Calculated properties

ScNb (space group P-3m1), 2 + 2 superlattice by PBE → density of states within about 0.4 eV of the Fermi level 1.333 states/eV per atom
Ag2Li4BiSb (space group P4/mmm), 1 + 1 superlattice by PBEsol (remark: doubtful: the cells may differ in a second way, such as a distortion that only some of them made, so their differences needn't come from the stated change) → density of states within about 0.4 eV of the Fermi level 0.170 states/eV per atom
LiAg2Ge (space group Fm-3m) by PBEsol → density of states within about 0.4 eV of the Fermi level 0.238 states/eV per atom
Li4Hf2TaV (space group Pmm2), 2 + 2 superlattice by PBE → density of states within about 0.4 eV of the Fermi level 0.788 states/eV per atom
LuIr3B2 (space group P6/mmm) by PBEsol → density of states within about 0.4 eV of the Fermi level 0.327 states/eV per atom
MgVAsP (space group P-3m1), 4 + 4 superlattice by PBE → density of states within about 0.4 eV of the Fermi level 0.431 states/eV per atom, spin polarisation near the Fermi level -16.55 %, largest spin moment on one atom 0.846 μB
MnP-type NiGe by PBEsol → density of states within about 0.4 eV of the Fermi level 0.322 states/eV per atom
CuInO2 (space group P3m1) by PBE+D3(BJ) → density of states within about 0.4 eV of the Fermi level 0.377 states/eV per atom
epsilon-Co3N by SCAN → density of states within about 0.4 eV of the Fermi level 0.881 states/eV per atom, spin polarisation near the Fermi level -62.23 %, largest spin moment on one atom 1.250 μB
TaNbN2 (space group Pmm2) by LDA → density of states within about 0.4 eV of the Fermi level 0.097 states/eV per atom
Li2InSb (space group P4/mmm) by revPBE → density of states within about 0.4 eV of the Fermi level 0.297 states/eV per atom
TiZrN2 (space group C2/m) by PBE → density of states within about 0.4 eV of the Fermi level 0.412 states/eV per atom
HfZrS2TeSe (space group P3m1), 2 + 2 superlattice by PBEsol → density of states within about 0.4 eV of the Fermi level 0.182 states/eV per atom
TaNb5C3N3 (space group P-62m), 2 + 2 superlattice by PBEsol → density of states within about 0.4 eV of the Fermi level 0.380 states/eV per atom
Mn6Hg2CN (space group P4/mmm) by PBE → density of states within about 0.4 eV of the Fermi level 0.719 states/eV per atom, spin polarisation near the Fermi level -27.56 %
TaNbCN (space group Pmm2), 1 + 1 superlattice by PBEsol → density of states within about 0.4 eV of the Fermi level 0.488 states/eV per atom
HfSnH4 (space group R-3m) by r²SCAN+SOC → density of states within about 0.4 eV of the Fermi level 0.225 states/eV per atom
AlAg (space group Pmma), 1 + 1 superlattice by MS2 → density of states within about 0.4 eV of the Fermi level 0.273 states/eV per atom
GeNbCSn (space group P3m1) by WC → density of states within about 0.4 eV of the Fermi level 0.663 states/eV per atom
MnCrNi2As2 (space group Pm), 2 + 2 superlattice by PBEsol → density of states within about 0.4 eV of the Fermi level 0.753 states/eV per atom, spin polarisation near the Fermi level -12.24 %, largest spin moment on one atom 2.986 μB
Sn (space group P6/mmm) by revPBE → density of states within about 0.4 eV of the Fermi level 0.528 states/eV per atom
HfTiNb2N4 (space group P2/m) by PBEsol → density of states within about 0.4 eV of the Fermi level 0.402 states/eV per atom
MnFeCo4Ni2 (space group P3m1), 2 + 2 superlattice by r²SCAN → density of states within about 0.4 eV of the Fermi level 0.748 states/eV per atom, spin polarisation near the Fermi level -54.75 %, largest spin moment on one atom 3.077 μB
Ti2AgLi (space group P4mm) by r²SCAN+D3(BJ) → density of states within about 0.4 eV of the Fermi level 0.522 states/eV per atom